{"formula": "CrPtAs", "sg": "P-62m, No. 189", "case": "on the lattice of CrNiAs", "xc": "AM05", "net moment [μB per atom]": 0.95}
{"formula": "Mg5S4Se", "sg": "R3m", "xc": "PET-MAD-S 1.6 (machine-learned potential)", "elastic constant C44 [GPa]": 17.07}